otherwise clean Si(111)-2×2 with adatoms, reaction Cl* + H* → HCl(g) (recombinative desorption) at an adatom and the nearest rest atom (Si-Cl and Ge-H), 1.54 nm² cell / RPBE//r2SCAN+rVV10 (remark: r2SCAN+rVV10 missed its lab check on barriers) / activation barrier 1.81 eV / reverse barrier (from the adsorbed products) 0.15 eV / overall barrier (largest rise from any state to a later one, desorption included) 1.81 eV
Si(110) with a monolayer of H (one on each outermost Si atom), etch step (*Si)(*SiH)2SiF + HF(g) + H2O(g) → (*SiH)2SiF2 + *SiH + H2O(g) (HF breaking the Si-Si back bond, with H2O as the proton's relay), 1.25 nm² cell / HSE06-D3(BJ)//r2SCAN+rVV10 with a CCSD(T) cluster correction (remark: r2SCAN+rVV10 missed its lab check on barriers; a higher saddle may lie on the way; the saddle covers only part of the step) / activation barrier (from the adsorbed state) 1.67 eV / transition-state energy (relative to the separated reactants) 0.98 eV / reverse barrier (from the adsorbed products) 2.12 eV
amorphous SiO₂ with a free OH density of 1.4 nm⁻², etch step (*O)3Si(OH) + HCl(g) → (*O)2SiCl(OH) + *OH (HCl breaking the Si-O back bond), at the Si that starts bonded to O at 1.62, O at 1.64, O at 1.64 and O at 1.66 Å, whose 1.66 Å bond breaks, 1.45 nm² cell / RPBE//r2SCAN+rVV10 (remark: r2SCAN+rVV10 missed its lab check on barriers; one patch of a glass that a learned potential made; one site of one small amorphous model; other bonds change too; the surface is metastable, as it has a lower form) / activation barrier (from the adsorbed state) 1.04 eV / transition-state energy (relative to the separated reactants) 1.17 eV / reverse barrier 2.14 eV / overall barrier (largest rise from any state to a later one) 1.17 eV
a-Si₃N₄ surface bearing 4.3 NH₂ groups and 4.3 NH groups per nm², reaction N-H* + HfCpCl3 → N-HfCl3* + CpH (HfCpCl3 = trichloro(cyclopentadienyl)hafnium), 1.16 nm² cell / optB88-vdW//r2SCAN+rVV10 (remark: r2SCAN+rVV10 missed its lab check on barriers; its edge-sharing tetrahedra may be unusually reactive; one patch of a glass that a learned potential made; the slab has a lower form) / activation barrier (from the adsorbed state) 1.60 eV / transition-state energy (relative to the separated reactants) 0.12 eV